According to DFT-LDA, PtS (P42/m) (+0.75% biaxial strain in the (001) plane) has a ΔE vs. the undeformed cell of 1.486 meV per atom and an average in-plane stress (tensile positive) of 1.880 GPa.
At the rigid-ion Morse (force field) level, anatase-type ZrO2 (I4_1/amd) (+1.2% (110) biaxial strain) shows a ΔE vs. the undeformed cell of 2.654 meV per atom and an average in-plane stress (tensile positive) of 2.477 GPa.
At the MACE-MPA-0+D3(BJ) (machine-learned potential) level, YSeI (Pmmn) (under biaxial strain of -3% in the (001) plane, other dimensions fixed) shows a ΔE vs. the undeformed cell of 17.41 meV per atom and an average in-plane stress (tensile positive) of -2.900 GPa.
According to PET-OMAD-S+D3(BJ) (machine-learned potential), kesterite Cu2ZnGeS4 (I-4) (+3% biaxial strain in the (100) plane, other dimensions held) has a ΔE vs. the undeformed cell of 17.67 meV per atom and an average in-plane stress (tensile positive) of 5.002 GPa.
At the PET-MAD-S 1.6 (machine-learned potential) level, enargite-type Cu3PS4 (-0.8% (001) biaxial strain) shows a ΔE vs. the undeformed cell of 1.254 meV per atom and an average in-plane stress (tensile positive) of -1.419 GPa.
At the r²SCAN level, Na2YBiTe3Se (Pm) (under biaxial strain of +2% in the (010) plane, other dimensions fixed) shows a ΔE vs. the undeformed cell of 5.310 meV per atom and an average in-plane stress (tensile positive) of 1.303 GPa.
According to PET-OMat-S+D3(BJ) (machine-learned potential), the hafnium oxide HfO2 (Pmn2_1) (shear strain of +1.12% between the [100] and [010] directions) has a ΔE vs. the undeformed cell of 0.381 meV per atom and a stress in shear of 0.991 GPa.
According to GGA-PBEsol, Ge2Sn2S3Se (R3m) (+1.12% shear strain between [1-100] and [0001]) has a ΔE vs. the undeformed cell of 0.276 meV per atom and a stress in shear of 0.392 GPa.